Computed values

Within GGA-PBEsol, LuCuO2 in R-3m, #166 is found to have an average volume per atom of 14 A^3/atom.
Ti4CoAg3 in P4/mmm, #123 was studied in r²SCAN+rVV10, where its average volume per atom equals 16 A^3/atom.
CIP in Pmmn, #59 was studied in HSE06+D3, where its average volume per atom equals 37 A^3/atom.
WCrCo6 in Pmm2, #25 was studied in GGA-PBEsol (remark: doubtful), where its average volume per atom equals 11 A^3/atom.
Au3AgIn3Bi2 in C2221, #20 was studied in SevenNet-0 (machine-learned potential), where its average volume per atom equals 26 A^3/atom.
Within PBEsol+SOC, WAu4 in I4/mmm, #139 is found to have an average volume per atom of 16 A^3/atom.
LiICl2 in P63/mmc, #194 (at 1 gigapascals) was studied in DFT-LDA, where its average volume per atom equals 24 A^3/atom.
Within GGA-PBEsol, BaFePtP2 in F222 is found to have an average volume per atom of 19 A^3/atom.
ZnPbSi4N2 in P-6m2, #187 was studied in optB88-vdW, where its average volume per atom equals 17 A^3/atom.
Within HSE, Ca2SF2 in P-3m1, #164 is found to have an average volume per atom of 17 A^3/atom.
Within DFT-LDA, Pt3PdCo4 in P4mm, #99 (FM state) is found to have an average volume per atom of 13 A^3/atom.
Within PET-OMAD-S (machine-learned potential), Ta4V6GeSi in P-3m1, #164 is found to have an average volume per atom of 14 A^3/atom.